Calculated properties

| compound | symmetry | functional | formation energy [eV per atom] |
|---|---|---|---|
| TaMo<sub>2</sub> | P6<sub>3</sub>/mmc, #194 | HSE06 | 0.1 |